{"formula": "triclinic ScCrO4Cl", "sg": "P-1, No. 2", "xc": "r2SCAN", "volume [Å³/atom]": 14.3}